Relaxed structures from a DFT study of Ge on Y's site next to a vacancy of Y in Y2O3 (Ia-3); on the Y site with 6 O at a mean 2.28 Å and the Y site with 6 O at a mean 2.28 Å

They can include metastable forms, forms that only their symmetry keeps from distorting, and reference structures, such as a clean host or a free molecule. Many lattices were held, and may come from another functional. Learned potentials proposed many of the starting structures, and made any amorphous part.

A supercell with the defect (1 Ge, 96 O and 62 Y atoms, charge -1, net moment 1 μB), relaxed in HSE06:
159
Lattice="0 -10.6089 -10.6089 -10.6089 10.6089 0 10.6089 0 -10.6089" pbc="T T T"
O 6.775 -6.687 -20.197
O 9.35 -8.889 -19.677
O 1.563 -1.304 -19.445
Y 7.62 -5.334 -18.587
Y -2.282 0.042 -18.616
Y 5.333 -2.651 -18.215
Y -0.017 2.651 -18.221
O 9.237 -6.312 -17.371
O 3.929 -4.263 -17.425
O 1.396 1.069 -17.379
O 6.356 -6.808 -17.303
O 1.032 -3.848 -17.287
O -1.023 -1.476 -17.222
O 6.805 -3.936 -16.964
O 3.854 -1.391 -16.945
O -1.466 1.396 -16.858
Y 7.967 -7.604 -15.912
Y 5.303 -5.31 -15.934
Y 2.641 -3.004 -15.94
Y -2.634 -2.289 -15.914
Y 0.005 0.009 -15.91
Y 2.653 2.32 -15.905
O 3.822 -6.727 -14.872
O -1.48 -3.913 -14.87
O 9.123 -3.918 -14.863
O 1.505 -1.387 -14.86
O -3.88 1.389 -14.861
O 4.253 -3.842 -14.552
O 6.358 -1.515 -14.561
O -4.276 -1.482 -14.525
O 1.059 1.501 -14.516
O -1.037 3.837 -14.529
O 3.82 -9.687 -14.367
O 6.674 -6.354 -14.415
O 1.384 -4.272 -14.419
O -1.39 -1.037 -14.389
O 3.922 1.047 -14.422
Y 5.297 -7.934 -13.602
Y 0.003 -2.65 -13.612
Ge 2.667 -10.541 -13.272
Y 2.993 -5.317 -13.264
Y -3.019 0.005 -13.265
Y 2.309 -0.002 -13.263
Y 7.625 0.022 -13.254
Y -2.315 5.313 -13.261
Y -2.28 -5.307 -13.244
Y 0.033 -8.028 -12.981
Y -5.308 -2.659 -12.912
Y 5.309 -2.66 -12.932
Y -0.001 2.653 -12.921
O 1.996 -9.296 -12.225
O -6.852 -0.93 -12.219
O 1.405 -6.392 -12.077
O 6.665 -4.281 -12.112
O -3.926 -4.233 -12.112
O 3.912 -1.071 -12.112
O -1.395 1.048 -12.1
O 1.379 4.264 -12.132
O 4.28 -6.79 -11.988
O -1.032 -3.797 -11.982
O 1.039 -1.484 -11.989
O -4.27 1.508 -11.994
O 6.273 1.456 -12.005
O 4.249 3.846 -11.997
O -1.047 6.819 -12.005
O 3.803 -3.937 -11.665
O -3.878 -1.366 -11.656
O 6.782 -1.398 -11.677
O 1.481 1.383 -11.653
O -1.503 3.924 -11.67
O -1.47 -6.63 -11.632
Y 2.68 -7.661 -10.653
Y 8.023 2.283 -10.652
Y -5.294 -5.309 -10.607
Y 0.013 -5.338 -10.611
Y 5.304 -5.302 -10.613
Y -2.649 -3 -10.609
Y 2.652 -2.313 -10.619
Y 0.001 0.002 -10.619
Y 5.315 -0.013 -10.622
Y -5.305 0.052 -10.586
Y -2.65 2.316 -10.612
Y 2.653 3.003 -10.617
Y -0.007 5.306 -10.615
Y -2.657 7.627 -10.575
Y -7.957 -2.319 -10.453
O -1.496 -1.376 -9.573
O -6.803 1.375 -9.552
O 3.793 1.378 -9.575
O -3.823 3.913 -9.558
O 1.487 6.626 -9.596
O 1.502 -3.926 -9.548
O -6.241 -1.469 -9.26
O 1.036 3.793 -9.25
O -1.718 9.065 -9.325
O 1.09 -6.817 -9.238
O -4.243 -3.824 -9.229
O 4.247 -1.512 -9.223
O -1.057 1.493 -9.232
O -1.389 6.254 -9.151
O -4.288 6.767 -9.217
O -1.372 -4.255 -9.118
O 1.378 -1.045 -9.14
O -3.931 1.045 -9.128
O 6.628 1.009 -9.134
O -6.688 4.241 -9.136
O 3.92 4.257 -9.133
Y 0.012 -2.649 -8.309
Y 5.32 2.635 -8.333
Y -5.309 2.657 -8.288
Y -0.05 7.995 -8.297
Y 2.315 -5.313 -7.965
Y -2.293 -0.004 -7.959
Y 3 -0.001 -7.983
Y -2.993 5.294 -7.96
Y 2.292 5.308 -7.974
Y -7.619 -0.014 -7.921
Y -0.005 2.658 -7.622
Y -5.275 7.961 -7.618
O -3.899 -1.043 -6.801
O 1.375 1.018 -6.845
O -1.383 4.241 -6.782
O -6.683 6.366 -6.759
O -3.943 9.576 -6.769
O 1.077 -3.762 -6.659
O -1.008 -1.471 -6.687
O -6.33 1.51 -6.659
O 4.263 1.478 -6.676
O -4.258 3.813 -6.672
O 1.496 3.925 -6.392
O 3.782 -1.376 -6.333
O -1.492 1.374 -6.344
O -9.097 3.97 -6.329
O -3.804 6.688 -6.347
Y 2.608 2.328 -5.353
Y 0.012 -5.286 -5.304
Y -2.637 -2.3 -5.318
Y -5.295 0.001 -5.296
Y 5.318 -0.019 -5.341
Y -0.016 0.103 -5.276
Y -2.641 3.003 -5.269
Y -5.279 5.294 -5.291
Y -0.002 5.3 -5.301
Y -7.884 7.602 -5.298
O -3.826 1.383 -4.274
O 0.896 1.719 -4.181
O -6.801 3.95 -4.246
O -1.342 -1.055 -3.855
O -1.059 3.856 -3.906
O -6.327 6.795 -3.92
O -3.922 4.262 -3.8
O -9.214 6.457 -3.824
O 1.749 -1.076 -3.727
Y -0.039 -2.641 -2.977
Y -5.308 2.646 -2.992
Y -7.61 5.332 -2.632
O -1.508 1.261 -1.732
O -9.591 8.837 -1.245
O -6.767 6.732 -1.031
